DFT-r2SCAN gives an Y atom occupying a C lattice site (Y_{C}) in 4H-silicon carbide (P63mc) (4H polytype, C k site, charge state +2, 1 unpaired electron, Y relaxed off-site) a smallest eigenvalue of the on-site force-constant matrix of Y of 9.5 eV/Å², a middle eigenvalue of the on-site force-constant matrix of Y of 19.1 eV/Å² and an on-site force constant of Y along the stiffest direction of 39.7 eV/Å².